When K₂AgVS₄ in Fddd is calculated with PET-MAD-S 1.6+D3(BJ) (machine-learned potential), the E_f is -1.18 eV atom⁻¹. When the (001) Na₃NbSe₄ surface in I-43m (11.0 Å film) is calculated with DFT-r2SCAN, the ionisation energy is 6.06 eV. When S substituting for Te (next to 3 Cd and 1 Zn) in Cd3ZnSeTe3 in Pmm2 (1 in 12) is calculated with DD-RSH-CAM, the computed widest DOS gap near the Fermi level E_F is 1.781 eV and the computed HOMO-LUMO energy gap ΔE_HL is 1.781 eV. We ran r2SCAN+rVV10 on a nanosheet of SnPS₃ in R-3 (2 layers) and found that its mean nearest-neighbour distance is 2.201 Å, its thickness d from the bottommost to the topmost atom is 9.770 Å and its mean layer spacing is 6.439 Å. We ran PET-OMAD-S (machine-learned potential) on the (010) La₂PtSn₂ surface in C2/m (7.0 Å film) and found that its surface formation energy is 1.03 J/m². When Ni-site Cu (site 1 of 3) in Mg₃Ni₅O₈ in R-3m (1 in 10) is calculated with LDA+U (remark: not the ground state), the M_tot per cell is 17 Bohr magnetons and the highest spin moment of any atom is 1.698 Bohr magnetons. We ran DFT-HSE06 on FePd₄Co₃Pt in Cm (remark: doubtful: it includes the strain energy of another functional's geometry) and found that its E_f is -0.33 eV atom⁻¹. We ran DFT-PBEsol on ScNbO₄ in C2/c and found that its E_f is -3.13 eV atom⁻¹. When LuCu₆O₈ in I4/mmm is calculated with DFT-HSE06, the mean density of states in a window of roughly ±0.4 eV centred on E_F is 0.329 states/eV per atom. We ran vdW-DF-cx on a slab model of the (110) surface of MgZrNi₂ (about 9 Å thick, with Zn for the outermost Mg) and found that its mean density of states in a window of roughly ±0.2 eV centred on E_F is 0.710 states/eV per atom. When YHBrI in P-3m1 is calculated with SevenNet-0+D3(BJ) (machine-learned potential), the bulk modulus B_0 is 29 GPa. When Mg-site Li in SrMg₂Rh₂ in I4/mmm (1 in 10) is calculated with SOGGA (remark: doubtful: it includes the strain energy of another functional's geometry), the substitutional energy is 1.01 eV.